the gas-phase dissociative ionization e⁻ + CF2ClCF2Cl → CF2Cl⁺ + CF2Cl + 2 e⁻, parent molecule: 1,2-dichlorotetrafluoroethane by PBE0-D3(BJ)//ωB97X-D3(BJ) → thermochemical reaction threshold ΔE(0 K) 12.06 eV
low-density non-crystalline InGaZnO$_{4}$ (mass density 4.75 g/cm³), Zn atom (bonded to 4 O; 2.75 Å from the defect) at an O vacancy holding one H (charge -1; as H on metal; the missing O was bonded to 1 Ga and 2 Zn; nearest metals Ga at 1.8 Å, Zn at 2.3 Å, Zn at 2.7 Å, In at 3.1 Å and Ga at 3.8 Å) by HSE06 on r2SCAN geometries (remark: such values missed their lab check; a learned potential made the glass; metals trap two of the electrons, and in HSE06 such forms are almost never as stable as charge +1) → C_Q(⁶⁷Zn) 26.7 MHz
oxygen vacancy in amorphous In–Ga–Zn–O (In:Ga:Zn = 3:1:1), simulation cell of 168 atoms, sample ID 2, Fermi level at the conduction band bottom, energies vs. ½O$_{2}$ by DD-PBE0 (remark: a learned potential made the glass; not checked against measurements) → sum of the lowest formation energy and the long-range migration barrier, charge +2 3.31 eV
tetragonal (P42/nmc) ZrO$_{2}$ co-doped with Gd on 6.25% and Sc on 6.25% of the cation sites, with compensating vacancies on 3.12% of the O sites, relaxed lattice parameters and positions (zero stress), one Zr$_{28}$Gd$_{2}$Sc$_{2}$O$_{62}$ SQS, no configurational averaging by r2SCAN+rVV10 (remark: not checked against measurements) → mean electronic dielectric constant 5.01
oxygen vacancy in amorphous In–Zn–O (In:Zn = 1:5), O site with 2 In + 2 Zn neighbours, averaged over 3 sites by HSE06 (remark: a learned potential made the glass; not checked against measurements; the RPA puts such levels lower in energy; some of its traps are shallow in r2SCAN, and may ionise in a larger cell) → charge-state transition level (2+/0) under the CBM -0.12 eV, position of the +2/0 charge-state transition below the conduction band bottom, once each charge state has taken any downhill hop -0.18 eV, E$_{CBM}$ − E(+2/0) with both charge states at the same site -0.12 eV
monoclinic HfO$_{2}$($\bar{1}$11) fluorinated to 18.3 F atoms/nm², O atom (bonded to C, and to Hf of the surface) of intact adsorbed acetic acid, at a coverage of 0.76/nm² by PBEsol ΔSCF on r2SCAN+rVV10 geometries (remark: not checked against measurements; the surface is metastable, as it has a lower form; a bond of the surface opens) → ΔE$_{B}$(O 1s) relative to C-bonded O in AcOH gas 1.06 eV
GaF$_{3}$(01$\bar{1}$2) + 1 GaF$_{3}$ unit, reaction Ga* + 3 F* + 2 Hhfac(g) → GaF(hfac)2(g) + 2 HF(g) at the added Ga atom (originally bonded to 6 F), 2.01 nm² slab cell by HSE06-D3(BJ)//r2SCAN+rVV10 (remark: r2SCAN+rVV10 missed its lab check on which materials etch) → overall ΔE per removed atom 1.49 eV
monoclinic P21/c HfO$_{2}$ with 6.25% cation-site In doping and 1.56% of O sites vacant for charge compensation, coherent with the (001) plane of the polar phase at -2% biaxial strain, in its own most stable orientation, one SQS supercell (Hf$_{30}$In$_{2}$O$_{63}$) by PBEsol (remark: not checked against measurements) → mean static dielectric constant at fixed strain 17.2, zero-frequency out-of-plane permittivity, strain-clamped, with the long axis along the film normal and an in-plane twofold axis 14.9, mean electronic dielectric constant 4.96, lowest principal clamped static permittivity ε^S 14.5, ε$_{2}$^S (static, ε$_{1}$^S ≤ ε$_{2}$^S ≤ ε$_{3}$^S, principal values) 18.1, highest principal static k value at fixed strain 18.9
CoCp2 adsorbed on bare Cu(111), 1.14 intact molecules per nm² by r2SCAN+rVV10 (remark: this method missed its lab check) → adsorption energy, negative when adsorption is favourable -1.11 eV
Mo(NMe2)4 adsorbed on amorphous SiO2 with 4.1 F per nm², 0.69 intact molecules per nm² by rev-vdW-DF2//r2SCAN+rVV10 (remark: not checked against measurements; one small patch, and a learned potential made the glass; the surface is metastable, as it has a lower form; at best metastable, as a reacted form is lower in r2SCAN+rVV10) → adsorption energy, negative when adsorption is favourable -0.61 eV
vacancy-compensated Y-doped Pca2₁ HfO$_{2}$, Y on 6.25% of cation sites and vacancies on 1.56% of O sites, (111)-oriented film at -3% biaxial strain, single Hf$_{30}$Y$_{2}$O$_{63}$ special quasirandom structure by r2SCAN+rVV10 (remark: not checked against measurements) → mean static dielectric constant at fixed strain 20.2, low-frequency dielectric constant along the growth direction at constant strain 21.6, mean electronic dielectric constant 4.69, clamped static relative permittivity along a (long axis) 17.6, ε$_{22}$(0), electronic plus ionic, at fixed strain 20.9, polar-axis (c) static dielectric constant, strain-clamped 22.2
gas-phase ion-pair formation e⁻ + nBuSH → nPr⁺ (rearranged) + CH2SH⁻ + e⁻, parent molecule: 1-butanethiol by ωB97M-V//ωB97X-D3(BJ) (remark: not checked against measurements) → thermochemical reaction threshold ΔE(0 K) 10.03 eV